Calculated properties

Task: estimate the r2SCAN on r2SCAN+rVV10 geometries result for a surface Al atom (bonded to 3 O, and to C of the adsorbate; 0.3 Å above the adsorbate-free surface's top heavy atom) beside the adsorbed product of the step CCTBA → CO* + C11H10Co2O5* (CCTBA dissociates at its Co-C bond) on clean (0001) face of Al2O3 in the alpha phase (coverage 0.73 per nm²) (remark: the product may have lower forms).
Answer: Q_Bader of Al (ground state) 2.46 e and Al Bader charge (core-hole state, incl. hole charge) 2.93 e

Q: What does CCSD(T)//ωB97X-D3(BJ) give for MoOCl3 + SiCl3 → MoOCl2 + SiCl4 (abstraction, gas phase) (remark: the same calculation in ωB97M-V missed its lab check on transition metals' reaction enthalpies)?
A: The ΔrH(298 K) is -139.7 kJ/mol.

Q: What does HSE06 give for Os on Ga's site in wurtzite GaN in P63mc (charge +3, spin 1, about C3v symmetry, nucleus: Ga with 4 N at 1.94 to 1.96 Å, 4.55 Å from the atom with the most spin, mean of 3 alike) (remark: the isotropic part lacks core polarization)?
A: The A_iso(⁶⁹Ga) is -1.46 MHz and the Ga-69 dipolar hyperfine constant A_dip (A∥ = A_iso + 2A_dip) is -0.16 MHz.

Q: What does r2SCAN+rVV10 give for the removal of one surface atom as RuF4(g) on initially bare Ru(10-10), after adsorbing 8.7 F per nm² (0.92 nm² cell) (remark: not checked against measurements; an upper bound; its electronic state is in doubt; r2SCAN+rVV10's magnetism here may be an artefact)?
A: The removal energy at the easiest site found, with any ligands taken from the surface is 7.08 eV.

Task: estimate the PBEsol on r2SCAN geometries result for an extra W atom in amorphous LaAlO3 (charge +5, Fermi level at mid-gap, mean over cells' lowest sites) (remark: not checked against measurements; a learned potential made the glass).
Answer: E_sol (ref. bulk W) 1.62 eV and dissolution energy with respect to a free W atom -7.52 eV

Task: estimate the r2SCAN result for GaP:C (F-43m, N_C = 3.9×10²⁰ cm⁻³, 1.56% of P sites) (periodic array of neutral dopants, at the undoped r2SCAN lattice, site symmetry -43m) (remark: not checked against measurements).
Answer: average bond length around C 2.038 Å, C off-centering distance 0.00 Å and mean NN distance dNN of the replaced atom (undoped host) 2.361 Å

Q: What does r2SCAN give for the zinc–nitrogen complex (ZnSn–NO) in rutile tin dioxide in No. 136 (charge +3, C1 symmetry, local vibrational mode: the 2nd highest of 3, an asymmetric O-N-O stretch)?
A: The fractional contribution of the defect's nitrogen atom to the kinetic energy of the mode is 0.66, the squared amplitude of the normalised mass-weighted eigenvector on one O atom at a distance of 1.27 Å from the defect N is 0.21, the squared amplitude of the normalised mass-weighted eigenvector on one O atom at a distance of 1.26 Å from the defect N is 0.11 and the polar angle θ of the displacement relative to c (defect N) is 47 deg.

Task: estimate the B3LYP-D4/C-PCM result for the ninth intermediate in the aqueous cleavage of the Si-N bond of Si(NH2)3-N(SiH3)2 (a cluster model of silicon nitride) by HF with H3PO4 (3 further explicit waters, etchant at 1 mol/L, its parts already together, associative path; at this point: adduct).
Answer: length of the Si–N bond to the leaving group 2.000 Å

Task: estimate the r2SCAN+rVV10 result for Nb_3 cluster on low-cristobalite SiO2(101) with 4.9 single silanol groups per square nanometre (lowest flat-lying form) (remark: may include a change of the surface itself).
Answer: shortest intracluster Nb–Nb distance 2.37 Å, shortest interatomic distance to O in the surface 2.18 Å, net Bader charge of the cluster 1.13 e, cluster-projected net spin moment, Hirshfeld scheme 1.0 μB and binding energy of the cluster to the surface, relative to the free cluster in the same frozen geometry (positive if bound) 2.53 eV

Q: What does r2SCAN give for H_i near the Al2O3/In0.5Ga0.5As(110) interface (0.1 Å into the amorphous Al2O3 from interface 2, the lower (110) face of In0.5Ga0.5As against Al2O3, bonded to 1 As at charge +1, bonded to 1 As at charge -1, Fermi level at the VBM of In0.5Ga0.5As, against H2 molecules) (remark: one site in one model; not checked against measurements)?
A: The formation energy, charge state +1 is -0.20 eV and the formation energy, charge state 0 is 0.87 eV.

Task: estimate the LAK on r2SCAN geometries result for F-43m InP containing 6.1×10²⁰ cm⁻³ of Pb_In defects (3.12% of In sites) (periodic array of neutral dopants, at the undoped r2SCAN+rVV10 lattice, no spin-orbit coupling) (remark: not checked against measurements; its carriers are neither clearly free nor bound).
Answer: mag. moment/dopant 0.99 μB, on-site magnetic moment of lead 0.16 μB and magnetic moment μNN on the neighbors of Pb 0.47 μB

Q: What does r2SCAN+rVV10 give for the band of the umbrella of GeH3 bonded to Si (2 modes per cell) at the reacting site after the step Ge2H6(g) → GeH3* + GeH3* (at two neighbouring top atoms (bare Si and bare Si)) on (111)-oriented silicon with hydrogen surface termination outside the reaction site (1.2 nm² cell) (remark: the product may have lower forms)?
A: The harmonic vibrational frequency of the band's lowest mode is 761 cm-1 and the harmonic wave number of the uppermost mode in the band is 782 cm-1.

Q: What does r2SCAN give for an O atom (bonded to 1 In and 3 Ga; 3.96 Å from the defect) at interstitial H (charge +1; as a hydroxyl; nearest metals Ga at 2.3 Å, Ga at 2.6 Å, In at 2.6 Å, In at 3.0 Å and Ga at 3.0 Å) in non-crystalline In–Ga–Zn oxide with [In]:[Ga]:[Zn] = 2:3:1 (remark: not checked against measurements; a learned potential made the glass; without the cell's charged background, about 0.2 eV higher per unit of positive charge; with the core hole its sign may differ)?
A: The initial-state oxygen 1s core-electron binding energy minus its mean value in the film without defects is 0.59 eV and the initial-state chemical shift of the O 1s XPS binding energy from the same atom's defect-free value is 0.04 eV.

Task: estimate the ωB97M-V/C-PCM//B3LYP-D4 with no outer waters result for the aqueous complexation reaction [Si(C2O4)2(OH)2]²⁻ + C2H2O4 = [Si(C2O4)3]²⁻ + 2 H2O (ligand, in any protonation state: oxalate) (remark: not checked against measurements, and ωB97M-V/SMD's mean absolute error on binding constants is 9.3 log units).
Answer: base-10 logarithm of the equilibrium constant at 25 °C 12.3

Task: estimate the PBEsol result for the band of the skeletal bend at CH bonded to two C and Ru (mixed with the bend of CH bonded to two C and Ir; skeletal bend at Ru bonded to five C and three Ir; the higher in wavenumber of 2 such; 2 modes per cell) at the reacting site after the step RuCp2 → Ru(C5H5)* + C5H5* on pristine Ir(111) (1.0 nm² cell) (remark: such values missed their lab check in r2SCAN+rVV10; the product may have lower forms).
Answer: intensity-weighted ⟨ν̃_harm⟩ 795 cm-1

Task: estimate the LAK on r2SCAN geometries result for an O atom (bonded to 4 In; 3.04 Å from the defect) at an O vacancy holding one H (charge +1; as H on metal; the missing O was bonded to 4 In; nearest metals In at 1.9 Å, In at 2.2 Å, In at 2.2 Å, In at 2.7 Å and In at 3.4 Å) in amorphous In2O3 (a-In2O3) (remark: such values missed their lab check; a learned potential made the glass).
Answer: oxygen-17 quadrupolar coupling C_Q -1.85 MHz

Q: What does rev-vdW-DF2 give for Co(tmeda)Cl adsorbed on Co(0001) (tmeda: tetramethylethylenediamine) (remark: a pose with a barely broken bond is lower; some starts fell apart, so it may be short-lived)?
A: The q_Bader(ads) is -0.06 e, the work function change upon adsorption at one adsorbate per 1.33 nm² is -1.49 eV and the highest harmonic wavenumber of the adsorbate is 3051 cm-1.

Task: estimate the RPBE on r2SCAN geometries result for the recoil ejection of In from the surface of pristine (110) facet of In0.5Ga0.5As (kick along the outward normal to the In atom, which has 3 In-As bonds to the surface and lies 0.71 Å below the highest atom, 1.46 nm² cell at 0 K) (remark: not checked against measurements).
Answer: vertical dissociation energy for removing a neutral indium atom at fixed geometry 4.43 eV

Q: What does r2SCAN-D4//ωB97X-D3(BJ) give for an intermediate of the proton-transfer (protolysis) reaction Pt(OH)F5 + H2O → Pt(OH)2F4 + HF in the gas phase (triplet, whose only reacting bonds are the old Pt-F and the new H-F) (remark: not checked against measurements; strong spin-orbit coupling is left out)?
A: The enthalpy relative to the separated reactants at 298 K is 75.8 kJ/mol.

Q: What does PBEsol ΔSCF on r2SCAN+rVV10 geometries give for a surface Hf atom (bonded to 6 O, and to O of the adsorbate; 1.1 Å below the adsorbate-free surface's top heavy atom) beside intact adsorbed Si(OEt)4 on bare monoclinic HfO2(001) (coverage 0.95 per nm²) (remark: its lab check passed, but had no case like this; the surface is metastable, as it has a lower form; partly dissociated, with a bond stretched by over 18%; its calibration, in a metal, may not carry over; at best metastable, as a reacted form is lower; less sure for a transition metal in a compound)?
A: The Hf 4f7/2 binding energy (referenced to the vacuum level of the adsorbate-free surface, calibrated to one measured line) is 22.07 eV.

Q: What does RPBE//r2SCAN+rVV10 give for the reaction C2H5* + H* → C2H6(g) (recombinative desorption) at two top atoms that face each other across a trough (Ga-C2H5 and Sb-H) on otherwise bare GaSb(110) (1.58 nm² cell) (remark: not checked against measurements)?
A: The ΔE_rxn (separated products) is -1.27 eV, the ΔEr to the adsorbed product state, prior to desorption is -1.10 eV and the E_des of the gaseous product is -0.17 eV.

Task: estimate the r2SCAN+rVV10 on rev-vdW-DF2 geometries result for an ordered monolayer of the alkyne C20H38 (R-C≡CH → RCC* + ½ H2, R = octadecyl) on bare Ta(110) (4.35 molecules per nm², 1 per cell) (remark: this kind of calculation missed its lab check; such changes were mostly too negative).
Answer: overlayer-induced change in work function ΔW -1.12 eV

Task: estimate the r2SCAN+rVV10 result for the band of the antisymmetric N-C stretch of CH3 bonded to N (one mode per cell) at the reacting site after the step N-H* + Mo(NtBu)2(NMe2)2 → N-Mo(NtBu)2(NMe2)* + HNMe2 on β-Si3N4(0001) with 6.0 NH2 and 6.0 NH per nm² (1.5 nm² cell) (remark: the product may have lower forms).
Answer: avg. bond length (stretching bonds) 1.449 Å, Cartesian interatomic force constant along the bond 20.0 eV/Å² and proportion of the band due to the named motion 76 %

Q: What does PBE0-D3(BJ)//ωB97X-D3(BJ) give for the pre-reactive complex in the gas-phase insertion reaction of SiH2I2 with GeH2 to give GeH2ISiH2I (singlet) (remark: not checked against measurements)?
A: The enthalpy relative to the separated reactants at 298 K is -58.2 kJ/mol.

Q: What does r2SCAN+rVV10//rev-vdW-DF2 give for CH3C(C)NH* → CH3CNH* + C* on Pt(111) (remark: the same calculation in rev-vdW-DF2 missed its lab check)?
A: The reaction barrier measured from the adsorbed reactant is 0.91 eV.

Q: What does G0W0@ωB97X-D3(BJ)//ωB97X-D3(BJ) give for gaseous GeH2(NMe2)2 (name: bis(dimethylamino)germane)?
A: The negative of the energy of occupied level 13 relative to vacuum, counted from the highest, degenerate levels grouped is 20.0 eV.

Task: estimate the PBE0-D3(BJ) on r2SCAN+rVV10 geometries result for the reaction Ge-Se + H2S → Ge-SH + H-Se of one molecule with one Ge-Se bond in non-crystalline GeSe2 (at one 2.39 Å bond picked as typical, with the attacked Ge bonded to 4 Se, and the leaving Se to 1 Se and 1 Ge at an angle of 102° to the bond) (remark: the same calculation in r2SCAN+rVV10 missed its lab check on reaction energies; a learned potential made the glass; includes a lasting rearrangement of the glass).
Answer: reaction energy ΔE referenced to the isolated molecule and the bare glass, negative if favorable 0.38 eV

Task: estimate the PBE0-D3(BJ)//ωB97X-D3(BJ) result for the gas-phase ion-pair formation e⁻ + ScH(tBu)2 → ScH(tBu)⁺ + tBu⁻ + e⁻ (remark: not checked against measurements).
Answer: thermochemical onset at 0 K 8.29 eV

Q: What does PBEsol give for the band of the skeletal bend at Si bonded to three F and Mo (mixed with the Mo-F stretch of F bonded to Mo and Si; the lower in wavenumber of 2 such; one mode per cell) at the reacting site before the step F* + SiF3* → SiF4 (earlier: SiF4 dissociates at its bond to F) on pristine Mo(110) (1.1 nm² cell) (remark: not checked against measurements)?
A: The IR intensity per cell from the dynamic dipole normal to the surface is 0.0 km/mol.

Task: estimate the RPBE//rev-vdW-DF2 result for the reaction Ni(CH2CHCH2)(Cp)* → Ni(CH2CHCH2)* + (Cp)* on Ni-terminated δ-Ni2Si(100) (axes b < a < c) precovered with 2.9 N(CH3)2 per nm² (1.05 nm² cell) (remark: the barrier may be too high, as the path starts above the reactants' lowest state; the layer rearranges into a higher form than its reference, and a lower one may exist).
Answer: apparent activation energy relative to the gas-phase reactant 2.36 eV

Task: estimate the CCSD(T)//ωB97X-D3(BJ) result for the gas-phase dissociative electron attachment e⁻ + MgH(NEt2) → Mg(NEt2)⁻ + H (remark: not checked against measurements).
Answer: thermochemical onset at 0 K 1.92 eV

Q: What does rev-vdW-DF2//r2SCAN+rVV10 give for the removal of one surface atom as SiS(g) on rearranged form of bare C54-TiSi2(001), after adsorbing 11.5 S per nm² (1.57 nm² cell) (remark: not checked against measurements; a rebuilt layer, which a real surface needn't reach; an upper bound)?
A: The removal energy at the easiest site found, with any ligands taken from the surface is 2.75 eV.